First-principles data

alpha-PbO (space group P4/nmm), sheet, 4 layers by HSE06@PBE => EA 2.48 eV
SnBiSbTe4, sheet by HSEsol (remark: doubtful) => EA 4.51 eV
HfSn₃S₄Se₄ (space group Pm, No. 6), sheet, 1L by PBE (remark: doubtful) => EA 5.61 eV
CdZnSeTe(11-20) (space group R3m, No. 160), 6.5 Å thick layer by HSE06@PBE => EA 3.65 eV
cerussite (lead carbonate), (0 1 0) surface, 5.2 Å thick layer by WC => EA 2.71 eV
AgSbTe2 (space group R-3m), (11-20) surface, 8.7 Å film by PBE => EA 3.97 eV
Bi2BrICl4, sheet by PBE+D3(BJ) (remark: doubtful) => EA 4.19 eV
LaSi₂TaO₈(1 0 0) (space group I-4m2, No. 119), 6.9 Å thick layer by PBE => EA 3.98 eV
GeSi₂N₄(0 1 0) (space group P2₁/m, No. 11), 7.5 Å thick layer by PBE => EA 4.85 eV
SnPtS2Se2 (space group Pm), sheet, 2 layers by PBEsol (remark: doubtful) => EA 5.06 eV
Sn₂SSe (space group Pmc2₁, No. 26), sheet, number of layers: 4 by PBE (remark: doubtful) => EA 3.93 eV
β-silicon nitride(0001), 7.3 Å thick layer by PBEsol => EA 3.88 eV; vs experiment: Si3N4 (amorphous): electron affinity = 2.1 eV
boron nitride (space group Fmm2, No. 42), sheet, 1L by PBE => EA 1.15 eV; vs experiment: BN (cubic, F-43m): electron affinity = -0.3 eV
SnMgO₂(0 1 0) (space group P2₁/m, No. 11), 3.5 Å thick layer by PBE+D3(BJ) => EA 2.98 eV
platinum disulfide (space group P-3m1, No. 164), sheet, number of layers: 4 by HSE06 => EA 4.82 eV
hafnium titanate(1 0 0) (space group I-4m2, No. 119), 7.8 Å thick layer by LDA => EA 4.00 eV
Cs2RbI3 (space group I4/mmm), (110) surface, 3.8 Å film by HSE06@PBE => EA 1.33 eV
zinc-blende indium nitride(1 1 0), 5.3 Å thick layer by PBEsol => EA 4.60 eV; vs experiment: InN (P63mc): electron affinity = 5.7 eV
GeSc₂Te₄(1 0 0) (space group I-4m2, No. 119), 5.8 Å thick layer by HSE06 => EA 3.86 eV
MgCd₂Se₃(10-10) (space group P6₃mc, No. 186), 7.5 Å thick layer by HSE06@PBE => EA 4.03 eV
chromium silicon telluride (space group R-3, No. 148), sheet, number of layers: 3 by LDA => EA 4.84 eV
θ-Al2O3 (space group C2/m), (110) surface, 8.6 Å film by PBEsol => EA 3.50 eV; vs experiment: Al2O3 (amorphous): electron affinity = 3 eV
MgZn₃S₂Se₂(11-20) (space group P3m1, No. 156), 5.9 Å thick layer by PBEsol => EA 3.46 eV
monoclinic sodium hydroxide(0 1 0) (space group P2₁/m, No. 11), 5.1 Å thick layer by LDA => EA 2.04 eV
wurtzite gallium arsenide(11-20), 8.0 Å thick layer by PBEsol => EA 3.85 eV; vs experiment: GaAs (F-43m): electron affinity = 4.07 eV (300 K)
Mg4CdSe5 (space group R3m), (11-20) surface, 6.4 Å film by PBE => EA 3.60 eV
beta-magnesium chloride (space group P-3m1, No. 164), sheet, number of layers: 4 by rVV10 => EA 2.61 eV
cadmium oxide(0 0 1) (space group P4₂/mnm, No. 136), 5.4 Å thick layer by r2SCAN => EA 4.83 eV
In₅P₂As₂Sb(1 0 0) (space group Imm2, No. 44), 4.4 Å thick layer by PBE+D3(BJ) => EA 3.53 eV
Rb3Bi (space group P63/mmc), (0001) surface, 17.4 Å film by PBE => EA 2.15 eV
ZrPtS₂Se₂ (space group Pm, No. 6), sheet, 1L by optB88-vdW (remark: doubtful) => EA 4.99 eV
wolframite-type zinc tungstate(0 1 0), 17.5 Å thick layer by PBEsol => EA 4.43 eV